{"compound": "CSn", "space_group": "P42/mnm", "method": "PBEsol", "calculated smallest direct gap [eV]": 1.062}
{"compound": "AlBiO4", "space_group": "Cmmm", "method": "B3LYP", "calculated smallest direct gap [eV]": 1.699}